With RPBE, we obtain for the (001) surface of CsPt3Ga4 (P4/mmm) (remark: relaxed again to a volume 10% larger than its try's) a DFT (RPBE) adsorption energy for H* of -0.01 eV.
With RPBE, we obtain for the (11-20) surface of mercury cadmium sulfide (HgCd4S5) (R3m, rhombohedral) (remark: relaxed again to a volume 11% larger than its try's) a DFT (RPBE) adsorption energy for H* of 0.54 eV.
Calculations on a (001)-oriented intermetallic MnAl surface (P4/nmm, tetragonal) (slab: large) with RPBE (remark: relaxed again into space group Pmmn) yield a DFT (RPBE) adsorption energy for H* of -0.10 eV, a DFT (RPBE) adsorption energy for N* of -0.21 eV and a DFT-RPBE ΔΔE_ads(H − N) of 0.11 eV.
Calculations on the (100) surface of Ta4Ni25 (I-43m) with RPBE yield a DFT (RPBE) adsorption energy for H* of -0.58 eV.
Calculations on the (11-21) surface of manganese nickel germanide (MnNiGe) (P-62m, hexagonal) (slab: large) with RPBE yield a DFT (RPBE) adsorption energy for H* of -0.46 eV.
Calculations on the (110) surface of tantalum manganese silicide (TaMnSi4) (P4/mmm, tetragonal) (slab: large) with RPBE yield a DFT (RPBE) adsorption energy for H* of -0.23 eV.
Calculations on the (20-1) surface of V5Te4 (C2/m) (slab: large) with RPBE yield a DFT (RPBE) adsorption energy for H* of 0.51 eV.
Calculations on a (010)-oriented intermetallic Ni3In2Sn surface (Pmma, orthorhombic) with RPBE yield a DFT (RPBE) adsorption energy for H* of -0.67 eV, a DFT (RPBE) adsorption energy for Cl* of -0.95 eV and a DFT-RPBE ΔΔE_ads(H − Cl) of 0.28 eV.
With RPBE, we obtain for a (001)-oriented intermetallic Pd4Cu5Au11 surface (C2/m, monoclinic) (slab: large) a DFT (RPBE) adsorption energy for H* of 0.22 eV, a DFT (RPBE) adsorption energy for O* of 2.14 eV and a DFT-RPBE ΔΔE_ads(H − O) of -1.93 eV.
Calculations on tetragonal Pt2Si with RPBE (remark: −0.47 eV on another face) yield a DFT (RPBE) adsorption energy for H* of 0.03 eV.
Calculations on the (110) surface of scandium rhodium telluride (ScRhTe) (F-43m, cubic) with RPBE yield a DFT (RPBE) adsorption energy for H* of -0.16 eV.
Calculations on the (001) surface of palladium platinum selenide (PdPtSe2) (P42/mmc, tetragonal) (slab: large) with RPBE yield a DFT (RPBE) adsorption energy for H* of 0.17 eV, a DFT (RPBE) adsorption energy for S* of 0.85 eV and a DFT-RPBE ΔΔE_ads(H − S) of -0.67 eV.
With RPBE, we obtain for a (114)-oriented intermetallic TaNi5Be2 surface (P4/nmm, tetragonal) a DFT (RPBE) adsorption energy for H* of -0.63 eV, a DFT (RPBE) adsorption energy for N* of -0.75 eV and a DFT-RPBE ΔΔE_ads(H − N) of 0.12 eV.
With RPBE, we obtain for the (0001) surface of lead titanium tungsten nitride (Pb2Ti12W6N21) (P-3, trigonal) (slab: large) a DFT (RPBE) adsorption energy for H* of -0.35 eV, a *OH adsorption energy ΔE from RPBE of -0.11 eV and an energy of adsorption of H minus that of OH using the Hammer–Hansen–Nørskov revised PBE (RPBE) functional of -0.25 eV.
Calculations on the (0001) surface of Ir3Sn2Bi2 (P-3m1) (slab: large) with RPBE yield a DFT (RPBE) adsorption energy for H* of 0.05 eV, a DFT (RPBE) adsorption energy for O* of 1.59 eV and a DFT-RPBE ΔΔE_ads(H − O) of -1.54 eV.
Calculations on the (100) surface of MoNi3 (Pmmn) (slab: large) with RPBE yield a DFT (RPBE) adsorption energy for H* of -0.59 eV, a DFT (RPBE) adsorption energy for N* of -0.64 eV and a DFT-RPBE ΔΔE_ads(H − N) of 0.05 eV.
Calculations on the (0001) surface of KTi2O2N (P63/mmc) (slab: large) with RPBE yield a DFT (RPBE) adsorption energy for H* of 0.09 eV.
With RPBE, we obtain for the (110) surface of palladium telluride (Pd3Te2) (Cmcm, orthorhombic) a DFT (RPBE) adsorption energy for H* of 0.08 eV.
With RPBE, we obtain for the (010) surface of Ga4GeBiAs2 (Pmm2) (remark: relaxed again to a volume 8% larger than its try's) a DFT (RPBE) adsorption energy for H* of -0.40 eV, a *OH adsorption energy ΔE from RPBE of -0.21 eV and an energy of adsorption of H minus that of OH using the Hammer–Hansen–Nørskov revised PBE (RPBE) functional of -0.19 eV.
Calculations on intermetallic Mg3Pt (P63/mmc, hexagonal) with RPBE yield a DFT (RPBE) adsorption energy for H* of -0.16 eV.
Calculations on a (0001)-oriented intermetallic Ni2PdPt6 surface (P-31m, trigonal) (slab: large) with RPBE yield a DFT (RPBE) adsorption energy for H* of -0.10 eV, a DFT (RPBE) adsorption energy for S* of -0.77 eV and a DFT-RPBE ΔΔE_ads(H − S) of 0.67 eV.
Calculations on a (001)-oriented intermetallic MoCoIr2 surface (Cmcm, orthorhombic) with RPBE yield a DFT (RPBE) adsorption energy for H* of -0.48 eV, a *OH adsorption energy ΔE from RPBE of -0.32 eV and an energy of adsorption of H minus that of OH using the Hammer–Hansen–Nørskov revised PBE (RPBE) functional of -0.15 eV.
Calculations on scandium hafnium titanium nitride (ScHfTi2N4) (C2/m, monoclinic) with RPBE yield a DFT (RPBE) adsorption energy for H* of -0.16 eV.
With RPBE, we obtain for the (001) surface of copper palladium indium sulfide (Cu7Pd24InS14) (Cm, monoclinic) a DFT (RPBE) adsorption energy for H* of -0.08 eV.